Calculated properties

Q: What does DFT (r2SCAN) give for the ZrCu$_{6}$Si$_{2}$ (1 1 3) surface [P4/mmm]?
A: The γ$_{surf}$ is 1.57 J/m^2.